With r²SCAN + T-matrix and Boltzmann transport, we obtain for an iron-on-carbon substitution (Fe_C) in 4H-SiC (P6_3mc) (4H, k-site C, charge +1, 1 unpaired electron, off-centre Fe in a vacancy–interstitial-like arrangement, no electron–phonon scattering from free carriers, 1E20 cm^-3, averaged over directions) (remark: this method missed its lab check on dopants that give free carriers; the defect's scattering is probably a little low; leaves out scattering by the defect's spin or reorientation; may not be converged in the phonon mesh) a lattice thermal conductivity κL at 300 K including only the force-constant perturbation of the defect of 181 W/m·K. With r²SCAN + T-matrix and Boltzmann transport, we obtain for a chlorine-on-antimony substitution (Cl_Sb) in zinc-blende AlSb (charge state 0, optimized geometry with off-center Cl, similar to an interstitial-vacancy complex) (remark: this method missed its lab check) a kL (300 K, defect conc. 1e17 cm⁻³) of 62.4 W/m·K, a phononic thermal conductivity at 300 K with 1 × 10¹⁸ defects per cubic centimeter of 59.1 W/m·K, a phonon thermal conductivity at 300 K and a defect density of 1 × 10¹⁹ cm⁻³ of 41.9 W/m·K, a κ_latt(300 K) at a defect concentration of 1×10²⁰ cm⁻³ of 16.6 W/m·K and a lattice part of the thermal conductivity at 300 K with 1 × 10²¹ defects per cm³ of 5.35 W/m·K. Calculations on Ca on C's site in C (Fd-3m) (neutral, 1e20 defects/cm³) with r²SCAN + T-matrix and Boltzmann transport (remark: this method missed its lab check; rough, as its electronic state depends on the k-points; sensitive to a small gap between the defect's levels) yield a lattice thermal conductivity at 300 K with defect scattering from the mass difference only of 808 W/m·K and a lattice thermal conductivity κL at 300 K including only the force-constant perturbation of the defect of 574 W/m·K. Calculations on a niobium-on-gallium substitution (Nb_Ga) in monoclinic Ga2O3 (octahedral Ga site, charge state +1, 1 unpaired electron, no free-carrier scattering, 1×10²⁰ cm⁻³, axes b < c < a) with r²SCAN + T-matrix and Boltzmann transport (remark: this method missed its lab check on dopants that give free carriers; the defect's scattering is probably a little low; leaves out scattering by the defect's spin or reorientation) yield a κL along a at 300 K of 13.2 W/m·K, a lattice contribution to the thermal conductivity along [010] at 300 K of 20.9 W/m·K and a lattice thermal conductivity κL along c* at 300 K of 16.9 W/m·K.